| formula | space group | method | remark | ΔE_mix vs. F-43m LiMgP and F-43m LiMgAs [meV/atom] |
|---|---|---|---|---|
| ordered LiMgAs₀.₅P₀.₅ | P-4m2, No. 115 | DFT-LDA | doubtful: it includes the strain energy of another functional's geometry | 2.956 |